Calculated properties

HSE06 on r²SCAN+rVV10 geometries run on freestanding ZrO2 membrane with (001) faces and 6 cation layers, derived from the polar oIII polymorph (Pca2_1), polar axis c, at +1.5% biaxial strain, with 1 × (OH⁻ added on the positive face and H⁺ added on the negative face) per 27 Å² cell (remark: not checked against measurements; rough, as the bare film leaves this phase) finished: energy of reaction of the pristine film with H2O, per charge pair formed on its faces (negative if exothermic) = -0.587 eV
r²SCAN on r²SCAN+rVV10 geometries run on unsupported (112) nanosheet comprising 8 cationic layers of t-Hf0.5Zr0.5O2 (P42/nmc), indexed on a 3.6 × 3.6 × 5.2 Å cell, Hf and Zr in alternate planes, with 1 × (O replaced by 2 Cl) on each face per 37 Å² cell (remark: not checked against measurements; the film left that phase as it relaxed, and what it became depends on the search; rough, as the bare film leaves this phase) finished: E(products) − E(reactants) per O replaced by 2 Cl when the clean slab reacts with HCl and liberates H2O = -2.617 eV
r²SCAN+rVV10 run on free-standing cubic (P-43m) HfO2(111) slab with 5 cation layers, with 1 HF taken up on each face per 44 Å² cell (remark: not checked against measurements; the film left that phase as it relaxed, and what it became depends on the search; the bare film was held to its symmetry) finished: reaction energy per HF taken up by the bare film (negative if exothermic) = -2.570 eV